DFT results

We ran r2SCAN+rVV10 on Cs2PdI2Br4 in #139 and found that its electron band mass is 0.19 mₑ. When AgRhS2 in #11 is calculated with DFT-r2SCAN, the net magnetization is 0.00 Bohr magnetons per atom. When KMgSb in P4/nmm is calculated with DFT-r2SCAN, the εs is 11.0. When Sr5Al5Si3H2 in R3m is calculated with DFT-PBEsol, the atomic volume is 23.3 Å³/atom. When SrBiI in #11 is calculated with r2SCAN+rVV10, the ΔEf is -1.37 eV per atom. When ZrSn2F8 in C2 is calculated with rev-vdW-DF2, the net magnetization is 0.00 Bohr magnetons per atom. When calcium hafnium oxide in #161 is calculated with evGW0, the theoretical energy gap is 7.38 eV. When NaAgSe in #29 is calculated with DFT-HSE06, the theoretical lowest direct bandgap is 1.44 eV.